DFT results

crystal, symmetry, system, theory, static dielectric constant
ThOHBr, "R-3m, no. 166", -, r2SCAN+D4, 10.8
Li₃BrICl, "Cc, no. 9", biaxially strained by -1.5% in the (100) plane, DFT (r2SCAN), 4.8